Relaxed structures from a DFT study of interstitial Li at the C core of the 90° Shockley partial in SiC (F-43m)

They can include metastable forms and reference structures, such as a clean host or a free molecule. Learned potentials proposed many of the starting structures, and made any amorphous part.

The defect in the dipole's cell (C288LiSi288, charge -1), relaxed in r2SCAN:
577
Lattice="15.0888 -15.1411 0.0158 16.9147 15.1411 -0.0209 0 0 12.3218" pbc="T T T"
C 15.713 -12.928 0.018
Si 17.461 -12.287 0.017
C 12.056 -10.417 0.017
C 17.395 -10.401 0.011
Si 13.837 -9.78 0.015
C 8.446 -7.88 0.02
C 13.821 -7.885 0.01
Si 15.604 -7.256 0.008
Si 10.244 -7.239 0.008
C 15.636 -5.368 0.005
Si 22.675 -4.809 0.016
Si 6.603 -4.694 0.015
Si 12.089 -4.714 0.003
Si 17.42 -4.74 0.002
C 22.698 -2.948 0.012
C 27.832 -2.899 0.019
C 6.527 -2.803 0.01
C 12.191 -2.824 0
Si 2.877 -2.195 0.017
Si 14.027 -2.199 0.001
C 2.624 -0.308 0.039
C 14.289 -0.315 0.001
Si 0.818 0.32 0.014
Si 27.545 0.257 0.001
Si 6.056 0.361 0.02
C 16.279 2.211 -0.005
C 27.265 2.161 0.014
Si 18.077 2.841 -0.007
Si 29.044 2.824 0.005
Si 12.827 2.9 -0.002
C 18.158 4.733 -0.003
C 23.556 4.694 0.027
C 12.869 4.768 0.003
Si 25.366 5.336 0.012
Si 14.632 5.38 0
Si 19.952 5.355 0.004
C 9.34 7.244 -0.007
C 14.638 7.259 0.004
C 19.971 7.253 0.002
Si 11.103 7.862 0.015
Si 16.402 7.89 0
Si 21.759 7.89 0.008
C 11.075 9.727 0.038
C 16.365 9.777 0
C 21.734 9.79 -0.001
Si 12.82 10.374 0.01
Si 18.129 10.41 -0.003
C 18.034 12.298 -0.008
Si 14.462 12.92 -0.006
Si 24.445 -2.326 0.119
Si 10.915 0.5 0.138
Si 23.583 2.791 0.096
C 24.595 -0.519 0.311
Si 8.818 0.505 1.167
C 20.034 -10.368 1.532
C 16.488 -7.888 1.547
C 21.776 -7.883 1.535
Si 18.256 -7.254 1.544
Si 23.548 -7.29 1.547
C 12.962 -5.354 1.549
C 18.281 -5.375 1.543
Si 20.053 -4.763 1.543
Si 9.368 -4.661 1.511
Si 14.765 -4.73 1.546
C 20.125 -2.882 1.539
C 14.869 -2.839 1.547
C 9.409 -2.734 1.451
Si 11.336 -2.151 1.526
Si 16.682 -2.208 1.539
C 22.108 -0.406 1.527
C 26.872 -0.446 1.525
C 16.92 -0.321 1.526
Si 18.735 0.304 1.507
Si 30.187 0.307 1.535
C 3.265 2.228 1.539
C 13.65 2.221 1.538
C 18.963 2.194 1.522
C 8.452 2.32 1.467
Si 20.797 2.794 1.53
Si 4.986 2.904 1.52
Si 10.204 2.948 1.524
Si 15.427 2.851 1.538
C 15.499 4.739 1.539
C 20.854 4.702 1.534
C 26.251 4.66 1.547
C 10.223 4.797 1.536
Si 6.7 5.402 1.507
Si 11.992 5.386 1.541
Si 17.277 5.369 1.538
C 17.294 7.26 1.54
C 22.669 7.253 1.55
Si 13.748 7.88 1.545
Si 19.073 7.891 1.54
C 13.713 9.756 1.548
C 19.044 9.787 1.539
Si 15.462 10.402 1.54
Si 20.823 10.432 1.538
C 15.372 12.286 1.533
Si 17.111 12.932 1.532
C 16.904 14.822 1.529
C 13.058 -12.936 1.56
Si 14.818 -12.298 1.559
C 14.741 -10.407 1.554
Si 11.137 -9.805 1.559
Si 16.507 -9.773 1.551
C 11.131 -7.888 1.551
Si 12.929 -7.253 1.551
Si 7.548 -7.23 1.562
C 23.54 -5.442 1.552
C 7.551 -5.298 1.55
Si 25.287 -4.803 1.61
C 3.828 -2.813 1.56
Si 21.898 -2.295 1.553
Si 26.964 -2.261 1.578
Si 5.613 -2.144 1.572
C 5.343 -0.257 1.617
C 11.756 -0.299 1.589
Si 3.487 0.343 1.57
Si 13.499 0.329 1.557
Si 26.291 2.706 1.571
Si 22.658 5.333 1.57
C 11.989 7.25 1.551
C 25.248 -2.945 1.677
C 24.399 2.099 1.651
Si 23.909 0.214 1.801
C 9.094 -0.277 2.893
Si 8.602 -2.104 3.023
Si 21.313 0.261 3.033
Si 27.533 0.275 3.041
Si 7.583 2.948 3.016
C 7.583 4.802 3.042
C 15.721 -12.927 3.099
Si 17.469 -12.287 3.099
C 12.062 -10.415 3.097
C 17.399 -10.403 3.09
Si 13.841 -9.778 3.093
Si 19.152 -9.761 3.082
C 8.444 -7.885 3.099
C 13.824 -7.885 3.089
C 19.131 -7.889 3.082
Si 15.606 -7.255 3.087
Si 20.895 -7.275 3.078
Si 10.238 -7.23 3.087
C 15.639 -5.367 3.085
C 20.9 -5.419 3.081
C 10.256 -5.303 3.073
Si 22.667 -4.847 3.086
Si 12.078 -4.704 3.088
Si 17.423 -4.736 3.082
Si 6.654 -4.637 3.096
C 22.673 -3.024 3.083
C 17.521 -2.851 3.079
C 27.855 -2.903 3.112
C 12.159 -2.806 3.096
C 6.647 -2.67 3.095
Si 2.871 -2.197 3.095
Si 14.018 -2.191 3.09
Si 19.307 -2.228 3.077
C 2.634 -0.307 3.095
C 14.29 -0.309 3.11
C 19.52 -0.339 3.063
C 29.379 -0.327 3.086
Si 0.834 0.322 3.084
Si 10.867 0.348 3.09
Si 16.092 0.322 3.085
C 11.018 2.239 3.059
C 16.287 2.212 3.074
C 21.66 2.151 3.089
C 27.277 2.174 3.094
C 5.827 2.352 3.071
Si 18.087 2.84 3.069
Si 29.052 2.828 3.079
Si 12.793 2.857 3.074
C 12.849 4.739 3.08
C 18.163 4.735 3.074
C 23.551 4.676 3.123
Si 25.358 5.326 3.089
Si 9.346 5.402 3.071
Si 14.622 5.366 3.079
Si 19.959 5.355 3.077
C 14.631 7.248 3.082
C 9.34 7.255 3.078
C 19.98 7.262 3.078
Si 11.107 7.86 3.093
Si 16.398 7.885 3.08
Si 21.773 7.907 3.085
C 11.088 9.717 3.115
C 16.362 9.772 3.08
C 21.764 9.83 3.078
Si 12.83 10.371 3.095
Si 18.126 10.407 3.078
C 18.031 12.296 3.073
Si 14.476 12.924 3.077
Si 24.355 -2.336 3.242
Si 6.02 0.501 3.219
Si 23.542 2.746 3.178
C 23.851 -0.512 3.703
Si 8.112 0.511 4.252
C 22.306 -0.504 4.399
C 13.06 -12.933 4.644
Si 14.822 -12.296 4.641
C 14.742 -10.406 4.635
C 20.033 -10.363 4.632
Si 11.156 -9.777 4.635
Si 16.509 -9.771 4.631
C 11.141 -7.871 4.627
C 16.489 -7.886 4.627
C 21.779 -7.88 4.619
Si 18.258 -7.253 4.623
Si 23.549 -7.282 4.633
Si 7.546 -7.23 4.638
Si 12.935 -7.246 4.627
C 12.968 -5.352 4.623
C 18.283 -5.376 4.622
C 23.545 -5.429 4.638
C 7.55 -5.3 4.635
Si 20.056 -4.767 4.619
Si 9.365 -4.663 4.624
Si 14.769 -4.729 4.624
C 20.13 -2.894 4.616
C 3.811 -2.831 4.629
C 14.876 -2.842 4.623
C 9.402 -2.735 4.621
Si 21.903 -2.331 4.601
Si 26.97 -2.267 4.634
Si 16.685 -2.205 4.618
Si 5.579 -2.145 4.632
C 26.772 -0.375 4.58
C 16.923 -0.319 4.62
Si 13.433 0.341 4.645
Si 18.719 0.314 4.601
Si 30.209 0.314 4.614
C 3.259 2.229 4.629
C 13.638 2.224 4.618
C 18.948 2.205 4.612
C 8.442 2.321 4.55
Si 15.425 2.848 4.614
Si 20.773 2.821 4.611
Si 26.358 2.811 4.642
Si 4.983 2.91 4.623
Si 10.198 2.902 4.597
C 15.497 4.737 4.618
C 20.843 4.721 4.622
C 26.285 4.715 4.628
C 10.219 4.769 4.606
Si 22.65 5.342 4.64
Si 6.702 5.401 4.593
Si 11.986 5.375 4.621
Si 17.278 5.365 4.616
C 11.987 7.242 4.631
C 17.292 7.256 4.619
C 22.666 7.26 4.628
Si 13.75 7.871 4.625
Si 19.072 7.885 4.619
C 13.719 9.743 4.629
C 19.04 9.779 4.617
Si 15.466 10.397 4.622
Si 20.817 10.423 4.616
C 15.381 12.283 4.618
Si 17.12 12.931 4.616
C 16.93 14.825 4.615
Si 25.301 -4.817 4.673
C 25.28 -2.964 4.721
Si 11.293 -2.153 4.652
C 5.17 -0.282 4.686
C 11.573 -0.268 4.694
Si 3.427 0.335 4.655
C 24.571 2.141 4.725
Si 25.011 0.255 4.921
C 7.83 -0.283 5.962
Si 21.496 0.257 6.018
Si 19.323 -2.222 6.144
Si 8.323 -2.137 6.096
C 19.618 -0.338 6.092
Si 16.081 0.324 6.148
Si 27.58 0.263 6.111
C 21.693 2.158 6.125
C 5.878 2.256 6.148
Si 18.08 2.844 6.15
Si 7.592 2.934 6.103
C 7.582 4.79 6.127
Si 9.348 5.387 6.145
C 15.721 -12.925 6.184
Si 17.466 -12.283 6.18
C 12.061 -10.412 6.178
C 17.399 -10.396 6.172
Si 13.842 -9.775 6.175
Si 19.151 -9.742 6.164
C 8.444 -7.878 6.18
C 13.824 -7.882 6.17
C 19.137 -7.87 6.163
Si 15.607 -7.252 6.168
Si 20.906 -7.255 6.159
Si 10.243 -7.237 6.167
C 15.64 -5.364 6.166
C 20.924 -5.383 6.162
C 10.27 -5.327 6.153
Si 22.698 -4.79 6.174
Si 6.603 -4.693 6.174
Si 12.088 -4.713 6.163
Si 17.425 -4.734 6.161
C 22.751 -2.907 6.171
C 27.849 -2.914 6.177
C 6.528 -2.802 6.171
C 12.19 -2.824 6.161
C 17.528 -2.846 6.157
Si 2.881 -2.196 6.181
Si 14.025 -2.198 6.162
C 2.634 -0.309 6.207
C 14.285 -0.313 6.162
C 29.379 -0.337 6.153
Si 0.835 0.322 6.186
Si 6.057 0.361 6.182
C 16.279 2.213 6.156
C 27.282 2.162 6.177
C 11.074 2.346 6.152
Si 23.55 2.762 6.195
Si 29.058 2.833 6.166
Si 12.827 2.9 6.158
C 18.157 4.735 6.159
C 23.553 4.688 6.18
C 12.869 4.768 6.162
Si 25.358 5.338 6.164
Si 14.632 5.379 6.161
Si 19.952 5.355 6.16
C 9.342 7.241 6.154
C 14.638 7.257 6.166
C 19.97 7.253 6.163
Si 11.105 7.855 6.174
Si 16.403 7.888 6.161
Si 21.757 7.893 6.164
C 11.082 9.718 6.199
C 16.367 9.774 6.162
C 21.733 9.793 6.158
Si 12.83 10.359 6.167
Si 18.131 10.408 6.159
C 18.038 12.296 6.158
Si 14.476 12.909 6.156
Si 24.522 -2.322 6.311
Si 10.915 0.5 6.298
C 25.053 -0.497 6.743
Si 8.818 0.505 7.328
C 26.586 -0.49 7.497
C 9.409 -2.732 7.612
C 22.148 -0.389 7.608
Si 18.739 0.309 7.643
C 8.452 2.319 7.628
C 13.061 -12.934 7.722
Si 14.822 -12.295 7.722
C 14.742 -10.405 7.715
C 20.034 -10.367 7.693
Si 11.138 -9.799 7.716
Si 16.508 -9.771 7.712
C 11.131 -7.884 7.711
C 16.49 -7.885 7.708
C 21.776 -7.883 7.696
Si 12.93 -7.251 7.711
Si 18.259 -7.251 7.704
Si 23.547 -7.296 7.706
Si 7.548 -7.224 7.719
C 12.963 -5.352 7.709
C 18.285 -5.371 7.701
C 23.54 -5.45 7.711
C 7.551 -5.294 7.711
Si 20.059 -4.757 7.7
Si 9.369 -4.658 7.672
Si 14.766 -4.729 7.705
C 20.137 -2.873 7.691
C 3.83 -2.814 7.724
C 14.87 -2.838 7.706
Si 21.912 -2.284 7.693
Si 26.962 -2.327 7.72
Si 11.336 -2.15 7.687
Si 16.683 -2.205 7.695
Si 5.615 -2.144 7.734
C 16.923 -0.318 7.681
Si 3.493 0.343 7.735
Si 13.498 0.33 7.719
Si 30.184 0.311 7.694
C 3.268 2.229 7.702
C 13.649 2.222 7.7
C 18.964 2.199 7.685
Si 26.288 2.733 7.708
Si 20.797 2.802 7.679
Si 4.988 2.904 7.681
Si 10.204 2.947 7.685
Si 15.426 2.851 7.698
C 15.498 4.739 7.701
C 20.854 4.708 7.701
C 26.25 4.672 7.701
C 10.223 4.796 7.697
Si 22.654 5.349 7.709
Si 6.7 5.401 7.668
Si 11.992 5.383 7.702
Si 17.277 5.369 7.699
C 11.99 7.246 7.713
C 17.294 7.26 7.703
C 22.669 7.262 7.705
Si 13.749 7.876 7.707
Si 19.074 7.891 7.702
C 13.714 9.752 7.712
C 19.045 9.786 7.702
Si 15.464 10.396 7.703
Si 20.824 10.431 7.7
C 15.374 12.281 7.698
Si 17.113 12.93 7.696
C 16.899 14.821 7.694
Si 25.29 -4.84 7.775
C 5.347 -0.257 7.78
C 11.755 -0.298 7.75
C 24.396 2.118 7.78
C 25.259 -2.997 7.855
Si 23.897 0.235 7.975
C 9.094 -0.276 9.055
Si 21.29 0.225 9.12
Si 27.41 0.263 9.149
Si 19.151 -9.761 9.244
C 13.822 -7.888 9.25
C 19.129 -7.89 9.243
Si 15.604 -7.257 9.247
Si 20.892 -7.277 9.239
Si 10.242 -7.224 9.248
C 15.638 -5.369 9.244
C 20.896 -5.42 9.24
C 10.257 -5.3 9.234
Si 22.663 -4.854 9.243
Si 12.08 -4.702 9.249
Si 17.421 -4.738 9.24
C 22.665 -3.028 9.231
C 17.519 -2.853 9.235
Si 14.019 -2.191 9.249
Si 19.303 -2.236 9.227
Si 8.602 -2.104 9.185
C 19.515 -0.344 9.204
C 29.285 -0.335 9.19
Si 0.832 0.322 9.244
Si 16.095 0.321 9.242
C 11.018 2.239 9.22
C 16.286 2.212 9.235
C 27.247 2.164 9.231
C 5.827 2.351 9.233
Si 18.083 2.841 9.226
Si 29.04 2.82 9.232
Si 7.583 2.947 9.177
Si 12.793 2.857 9.235
C 12.849 4.739 9.242
C 18.164 4.735 9.236
C 7.582 4.801 9.203
Si 25.371 5.348 9.246
Si 9.345 5.399 9.232
Si 14.621 5.366 9.241
Si 19.958 5.36 9.237
C 14.63 7.248 9.246
C 9.339 7.251 9.239
C 19.981 7.264 9.241
Si 16.398 7.884 9.243
Si 21.773 7.908 9.245
C 16.362 9.771 9.243
C 21.765 9.83 9.24
Si 18.126 10.406 9.24
C 18.03 12.295 9.235
Si 14.462 12.917 9.23
C 15.721 -12.927 9.26
Si 17.469 -12.287 9.26
C 12.053 -10.421 9.255
C 17.397 -10.403 9.252
Si 13.837 -9.782 9.254
C 8.448 -7.874 9.258
Si 6.655 -4.636 9.258
C 27.84 -2.897 9.272
C 12.161 -2.805 9.257
C 6.648 -2.67 9.257
Si 2.871 -2.198 9.257
C 2.633 -0.307 9.256
C 14.292 -0.309 9.27
Si 10.867 0.348 9.252
C 21.671 2.151 9.251
Si 23.582 2.849 9.262
C 23.556 4.724 9.271
Si 11.107 7.85 9.258
C 11.087 9.701 9.283
Si 12.823 10.364 9.258
Si 24.347 -2.352 9.393
Si 6.021 0.501 9.382
C 23.836 -0.505 9.787
Si 8.112 0.511 10.414
C 22.249 -0.549 10.524
C 26.739 -0.375 10.739
Li 22.779 1.279 10.729
C 8.442 2.321 10.712
C 13.042 -12.937 10.793
Si 14.811 -12.302 10.798
C 14.736 -10.411 10.795
C 20.031 -10.366 10.793
Si 11.155 -9.78 10.797
Si 16.504 -9.776 10.792
C 11.14 -7.873 10.788
C 16.484 -7.89 10.788
C 21.775 -7.884 10.779
Si 18.253 -7.259 10.784
Si 23.545 -7.286 10.794
Si 7.548 -7.228 10.801
Si 12.935 -7.248 10.789
C 12.967 -5.354 10.784
C 18.275 -5.381 10.782
C 23.535 -5.435 10.798
C 7.551 -5.3 10.797
Si 20.046 -4.778 10.779
Si 25.29 -4.822 10.833
Si 9.366 -4.662 10.786
Si 14.769 -4.731 10.785
C 20.11 -2.902 10.772
C 3.811 -2.832 10.79
C 14.876 -2.844 10.783
C 9.402 -2.734 10.782
Si 21.883 -2.368 10.76
Si 26.942 -2.267 10.809
Si 11.294 -2.153 10.813
Si 16.684 -2.208 10.777
Si 5.578 -2.145 10.794
C 5.169 -0.283 10.847
C 16.927 -0.322 10.778
Si 3.425 0.334 10.814
Si 13.435 0.34 10.806
Si 18.72 0.309 10.757
Si 30.158 0.309 10.751
C 3.258 2.228 10.789
C 13.638 2.223 10.779
C 18.945 2.2 10.772
Si 15.424 2.847 10.775
Si 20.75 2.831 10.774
Si 26.352 2.808 10.802
Si 4.982 2.908 10.784
Si 10.199 2.903 10.759
C 15.496 4.737 10.78
C 20.846 4.721 10.784
C 26.282 4.714 10.785
C 10.218 4.769 10.768
Si 22.651 5.35 10.807
Si 6.7 5.398 10.754
Si 11.986 5.374 10.785
Si 17.277 5.365 10.778
C 11.987 7.241 10.796
C 17.293 7.256 10.781
C 22.668 7.262 10.791
Si 13.747 7.874 10.788
Si 19.072 7.886 10.781
C 13.713 9.749 10.793
C 19.04 9.779 10.778
Si 15.461 10.401 10.782
Si 20.817 10.422 10.778
C 15.369 12.289 10.774
Si 17.11 12.933 10.772
C 16.899 14.825 10.755
C 25.253 -2.971 10.875
C 11.574 -0.268 10.855
C 24.554 2.165 10.87
Si 24.978 0.227 11.041
C 7.829 -0.283 12.124
Si 19.147 -9.747 12.325
C 19.13 -7.877 12.324
Si 20.898 -7.264 12.321
C 20.907 -5.399 12.324
C 10.271 -5.328 12.314
C 17.52 -2.852 12.32
Si 19.311 -2.241 12.312
Si 8.323 -2.137 12.257
C 19.589 -0.356 12.265
C 29.373 -0.33 12.299
Si 21.426 0.193 12.277
Si 16.085 0.322 12.311
C 21.698 2.128 12.28
C 5.878 2.256 12.309
C 11.074 2.346 12.314
Si 7.592 2.934 12.264
C 7.581 4.79 12.288
Si 9.347 5.389 12.307
